ZnPd5Al4 (No. 123) by PBEsol -> electronic DOS in a window of about ±0.2 eV centered on the Fermi energy 0.330 states/eV per atom